Calculated properties

Formula, Case, Method, Remark, Result
amorphous In-Ga-Zn oxide (In:Ga:Zn = 4:2:3), "O atom (bonded to 3 In and 1 Zn; 3.90 Å from the defect) at an O vacancy (charge 0; the missing O was bonded to 2 In and 1 Ga; nearest metals Ga at 1.6 Å, In at 1.8 Å, In at 1.9 Å, In at 3.1 Å and Ga at 3.3 Å)", HSE06 on r2SCAN geometries, such values missed their lab check; a learned potential made the glass, C_Q(¹⁷O) 2.73 MHz
the reaction RuO4* → RuO3* + O* on Ru/Si-terminated CsCl-type RuSi(110), -, harmonic transition-state theory on r2SCAN+rVV10//rev-vdW-DF2, the same calculation in rev-vdW-DF2 missed its lab check on barriers; the surface itself rearranges; a reactant or product has no intact minimum, log10 kf(200 °C) in s⁻¹ 4.1; log10 kf(300 °C) in s⁻¹ 5.7; log10 kf(400 °C) in s⁻¹ 6.9; log10 of the reaction probability per gas-surface collision at 300 °C 0.0
zinc-blende GeSi, point defect I_Ge, HSE06, -, highest stable charge q 2 e
"Rh–CF₃C(O)CC(CF₃)O bond cleavage in Rh(CF₃C(O)CC(CF₃)O)(CO)₂*, yielding Rh(CO)₂* and CF₃C(O)CC(CF₃)O*, on Rh(111)", -, r2SCAN+rVV10//rev-vdW-DF2, this method puts whole depositions too far uphill; the slab's lower magnetic state isn't used, ΔrE for separately adsorbed species 0.06 eV